ZnCr₃(SO₄)₆ (R3, No. 146) by r2SCAN+U => E_form -1.7 eV atom⁻¹
Ti₂W₂C₃ (C2/m, No. 12) by r2SCAN => E_form -0.6 eV atom⁻¹